DFT results

reaction Ru(dmpd)* → Ru* + dmpd* on Ru(10-15) precovered with 13.3 O per nm², 1.35 nm² cell, dmpd: 2,4-dimethylpentadienyl
functional: harmonic transition-state theory on optB88-vdW//rev-vdW-DF2
remark: the same calculation in rev-vdW-DF2 missed its lab check on clean surfaces' barriers; the surface itself rearranges; the layer rearranges into a higher form than its reference, and a lower one may exist; the search may have missed a lower arrangement of the layer; only an estimate, as no saddle converged
log10 of the rate constant of the forward reaction in s⁻¹ at 200 °C: -18.5
log10 of the rate constant of the forward reaction in s⁻¹ at 300 °C: -13.0
log10 of the rate constant of the forward reaction in s⁻¹ at 400 °C: -9.1

Si3H8(ads) → SiH3SiH2SiH2(ads) + H(ads) on C54 TiSi2(111) (Si termination, CH3 precoverage 10.3 nm⁻²), 1.36 nm² of surface per periodic cell
functional: optB88-vdW//rev-vdW-DF2
remark: the same calculation in rev-vdW-DF2 missed its lab check on clean surfaces' barriers; the surface itself rearranges; it may split as it lands; the layer has a lower arrangement that the search missed; the layer rearranges into a lower form than its reference; may include a further rebuilding of the surface; the barrier may be too low, as DFT didn't follow the whole path
energy barrier for the surface reaction from the adsorbed initial state: 1.88 eV